Calculated properties

GGA-PBE run on ordered PbS0.5Se0.5 (#123), +2.4% equibiaxial strain in (001), other strain components zero finished: E_strain = 12.27 meV per atom, average of the two in-plane principal stresses (tension taken as positive) = 2.711 GPa
PET-OMAD-S (machine-learned potential) run on calcite-type GaBO3 (R-3c), -1% uniaxial strain along [1-100] finished: E_strain = 0.901 meV per atom, uniaxial stress (tension positive) = -3.305 GPa